Simulation summary

Calculations on Ga_Pb in K₂Pb₂O₃ (space group I2₁3) (1 out of 8) with DFT-HSE06 (remark: doubtful: it includes the strain energy of another functional's geometry) yield a substitutional energy of -0.2 eV.

With PET-OMat-S (machine-learned potential), we obtain for As_Si (next to 6 Co, 1 Fe and 6 Si) in FeCo₃Si₄ (space group R3) (1 out of 16) a substitutional energy of 1.4 eV.

With DFT-PBEsol, we obtain for Br_Se in Sc₂S₂Se (space group Immm) (1 out of 7) (remark: doubtful) a substitutional energy of -0.2 eV.

Calculations on Sn_In in La₂ScInO₆ (space group P2₁/c) (1 out of 4) with r2SCAN+rVV10 (remark: doubtful: it includes the strain energy of another functional's geometry) yield a substitutional energy of 2.0 eV.